crystal, space group, system, method, remark, result
(1 0 0)-oriented BiCuInZr surface, "P4/nmm, #129", 4.2 Å slab, DFT (PBE), -, density of states within about 0.2 eV of the Fermi level 0.536 states/eV per atom
MoSi6W2, "C2/m, #12", -, revPBE, -, density of states within about 0.2 eV of the Fermi level 0.089 states/eV per atom
Pd4Se, P-421c, "(001) surface, 8.5 Å film", DFT (LDA), -, density of states within about 0.2 eV of the Fermi level 0.727 states/eV per atom
(0 0 1)-oriented face-centered cubic Pt surface, -, 5.9 Å slab, RPBE, -, density of states within about 0.2 eV of the Fermi level 1.769 states/eV per atom
(11-20)-oriented C2MoTi surface, "P-6m2, #187", 7.1 Å slab, DFT (PBE), -, density of states within about 0.2 eV of the Fermi level 0.546 states/eV per atom
TiAlO3, R3c, -, DFT (LDA), -, density of states within about 0.2 eV of the Fermi level 0.496 states/eV per atom; spin polarisation near the Fermi level 88.29 %; largest spin moment on one atom 0.665 μB
NiSi, -, "(001)-cut slab, thickness t ≈ 11 Å", revPBE, -, density of states within about 0.2 eV of the Fermi level 0.391 states/eV per atom
(10-10)-oriented Ge3Ni2 surface, "P-3m1, #164", 7.0 Å slab, WC, -, density of states within about 0.2 eV of the Fermi level 0.570 states/eV per atom
(1 1 0)-oriented FeTi surface, "Pm-3m, #221", 8.2 Å slab, r²SCAN+rVV10, -, density of states within about 0.2 eV of the Fermi level 0.781 states/eV per atom
(1 0 0)-oriented NbSi4W surface, "C2/m, #12", 12.0 Å slab, DFT (LDA), -, density of states within about 0.2 eV of the Fermi level 0.535 states/eV per atom
(10-10)-oriented C3HfTa2 surface, "P-3m1, #164", 8.3 Å slab, DFT (PBEsol), -, density of states within about 0.2 eV of the Fermi level 0.359 states/eV per atom
(0 1 0)-oriented C3MoSi2 surface, "Imm2, #44", 9.6 Å slab, DFT (r2SCAN), -, density of states within about 0.2 eV of the Fermi level 0.322 states/eV per atom
YNbSe4, P2/m, "sheet, 2 layers", DFT (r2SCAN), doubtful, density of states within about 0.2 eV of the Fermi level 0.144 states/eV per atom
(0 1 0)-oriented MoTi surface, "Cmmm, #65", 11.5 Å slab, DFT (PBE), -, density of states within about 0.2 eV of the Fermi level 1.116 states/eV per atom
Rh3Te2, Cmcm, "(100) surface, 3.7 Å film", DFT (PBEsol), -, density of states within about 0.2 eV of the Fermi level 0.763 states/eV per atom
BCo, "Pnma, #62", -, DFT (PBEsol), doubtful, density of states within about 0.2 eV of the Fermi level 0.180 states/eV per atom